Crystal; Space group; System; Theory; a [Å]; Lattice parameter b [Å]; Lattice parameter c [Å]; ⟨d⟩ from the doped site to its 6 NNs [Å]; per-atom volume change ΔV/V_0 [%]
HfVGa; Imma; titanium on the vanadium site (Ti_V), 1 in every 12 substituted; DFT-r2SCAN; 5.003; 5.275; 7.504; 2.616; 0.624